First-principles data

V5Se2S2 (C2/m) | HSE12s | density of states within about 0.2 eV of the Fermi energy: 0.385 states/eV per atom
Cr2Y2C3 (C2/m) | HSE06 | density of states within about 0.2 eV of the Fermi energy: 0.431 states/eV per atom